rev-vdW-DF2 predicts that trigonal ordered Hf0.5Zr0.5S1.5Se0.5 (P3m1) has an a of 3.663 angstrom, a cell parameter along the c axis of 11.81 angstrom, a density of 5.383 g/cm3 and an average nearest-neighbor distance ⟨dNN⟩ of 2.576 angstrom. r2SCAN predicts that K2Bi2Fe2O7 (P-3m1) has a total magnetic moment per atom of 0.00 μ_B/atom. PET-OMat-S (machine-learned potential) gives orthorhombic BaCdOSe (Cmcm) an isotropic shear modulus μ (Hill approximation) of 18.29 GPa and a Hill-averaged Young's modulus of 48.27 GPa. PET-OMat-S (machine-learned potential) gives hexagonal TiMoN2 (P-6m2) an elastic constant C44 of 143.7 GPa, a Poisson's ratio (Voigt–Reuss–Hill average) of 0.269, a speed of sound (longitudinal, polycrystalline) of 8.316 km/s, a transverse sound velocity vt of the polycrystalline aggregate of 4.673 km/s and a Debye temperature (elastic) of 723.8 K. PBEsol predicts that cubic LaB6 (Pm-3m) has a density of states within about 0.2 eV of the Fermi energy of 0.129 states/eV per atom, an isotropic shear modulus μ (Hill approximation) of 134.3 GPa, a Hill-averaged Young's modulus of 323.1 GPa, an elastic constant C11 of 489.3 GPa, an elastic constant C12 of 26.81 GPa and an elastic constant C44 of 91.87 GPa. Experiment gives LaB6 (Pm-3m) a Young's modulus of 400 GPa, a C11 of 453.3 GPa (single crystal, 300 K, sound velocity), a C12 of 18 GPa (single crystal, 200 K, ultrasonic) and a C44 of 84 GPa (single crystal, 200 K, ultrasonic). PBEsol gives orthorhombic FePd2Pt (Pmmm) an a of 2.702 angstrom, a lattice parameter b of 3.827 angstrom, a cell parameter along the c axis of 5.449 angstrom, a density of 13.67 g/cm3, an average nearest-neighbor distance ⟨dNN⟩ of 2.664 angstrom and a shortest center-to-vertex distance in the Pt coordination polyhedron of 2.702 angstrom. r2SCAN gives CdZn2SeTe2 (Cm) (-1.2% biaxial strain in the (010) plane) a hole effective mass mh* harmonically averaged over directions of 0.242 m_e, a strain-induced change in total energy of 2.416 meV per atom and a ⟨σ∥⟩ (tension positive) of -1.138 GPa. PBE gives trigonal Y2Mn12As7 (P-3) a total magnetic moment per atom of 1.38 μ_B/atom. LDA predicts that orthorhombic Ti2NbVS8 (Pmmm) has a total magnetic moment per atom of 0.00 μ_B/atom. PBEsol predicts that tetragonal ordered Hf0.75Zr0.25O2 (P-4m2) has an average electron effective mass of 0.88 m_e. r2SCAN gives rhombohedral InCu3O2 (R-3m) ((0001) plane strained biaxially by +3.6%, remaining dimensions unchanged) (remark: doubtful) a density of states within about 0.2 eV of the Fermi energy of 0.021 states/eV per atom. PBE gives CdCO3 (R-3c) (on the lattice of ZnCO3) a lowest zone-center optical phonon frequency (negative if imaginary) of -116.2 cm^-1, a mean electronic dielectric constant ε∞ of 3.405, a n_avg (long-wavelength limit, mean over directions) of 1.845 and an optical anisotropy Δn (ne − no) of -0.242. In experiments on unstrained CdCO3 (otavite, calcite type, R-3c), the refractive index is 1.612 (at 589 nm, along c). HSE06@PBE predicts that In2GaP3 (Imm2) (-0.8% uniaxial strain along [010]) has a calculated lowest direct band-gap energy E_dir of 1.659 eV. PBE+D3(BJ) predicts that trigonal GeSSe (P3m1) (-2% [11-20] uniaxial strain) has an average transverse strain of 0.674 %. PBEsol predicts that orthorhombic Ba2ZnSb2 (Ibam) (-0.5% (001) biaxial strain) has a strain-induced change in total energy of 0.503 meV per atom and a ⟨σ∥⟩ (tension positive) of -0.434 GPa. r2SCAN predicts that tetragonal ScLuIn2O6 (I-42m) has an average electron effective mass of 1.13 m_e. rigid-ion Morse (force field) gives rutile SnO2 (P42/mnm) a bulk elastic modulus of 214 GPa. As measured, it has a bulk modulus of 218 GPa (cassiterite, isothermal). PBEsol predicts that trigonal Ca3P2 (P-3m1) has a hole effective mass mh* harmonically averaged over directions of 0.424 m_e. PBE+D3(BJ) predicts that monoclinic SrZrC2I2 (Cm) has a shortest center-to-vertex distance in the Zr coordination polyhedron of 2.190 angstrom and a distance from zirconium to the furthest atom in its first coordination sphere of 2.624 angstrom. r2SCAN gives rhombohedral CdSnSTe (R3m) a density of states within about 0.2 eV of the Fermi energy of 0.049 states/eV per atom. PBE gives monoclinic HfCo2NiSi4 (Pm) (cell parameters taken from HfCo2PdSi4) a total magnetic moment per atom of 0.01 μ_B/atom. optB86b-vdW gives trigonal ordered Hf0.5Ti0.5N (P3m1) a density of states within about 0.4 eV of the Fermi energy of 0.377 states/eV per atom. MACE-MPA-0 (machine-learned potential) gives CoAuSn8 (C222) a bulk elastic modulus of 56 GPa. PET-MAD-S 1.6 (machine-learned potential) predicts that rhombohedral ordered Si0.5Ge0.125Sn0.375 (R3m) has an average volume per atom of 25.6 Å³/atom.